DFT results

IrInO4 (space group I41md, tetragonal)
functional: MACE-MPA-0 (machine-learned potential)
K0: 181 GPa

Co2Ag (space group P-3m1, trigonal)
functional: LDA
magnetic moment: 1.06 Bohr magnetons per atom

Y3Ru2Zn (space group P4/mmm, tetragonal), (1 1 0) face, t_film = 9.6 Å
functional: r2SCAN
average nearest-neighbor distance: 2.852 angstrom
distance between the top and bottom atomic planes of the slab: 7.423 angstrom
minimum atomic pair distance r_min: 2.716 angstrom

Ag2Al (space group P4/nmm)
functional: r2SCAN
average volume per atom: 16.8 A^3/atom